Computed values

Y5ScN6 (C2/m, #12), H_i defect, at the allowed chemical potentials that minimize its formation energy by r2SCAN with HSE06 band edges → formation energy (charge +1, Fermi level at VBM) -0.09 eV, formation energy (charge 0, Fermi level at VBM) 0.97 eV